Calculated properties

[r2SCAN on r2SCAN+rVV10 geometries] substrate-free brookite-type TiO₂ film ((001) orientation, 6 cation layers), nitrogen incorporated at both surfaces, 1 × (2 N replacing 3 O) per side in each 50 Å² surface cell, axes of the 9.2 × 5.4 × 5.1 Å cell (remark: not checked against measurements; these methods wrongly put other TiO2 phases below rutile): ΔE_f with respect to the bulk rutile (P42/mnm) phase and free NH₃ and H₂O at 0 K = 639.0 meV per cation, parent-crystal energy referenced to the bulk P42/mnm rutile phase = -28.7 meV per cation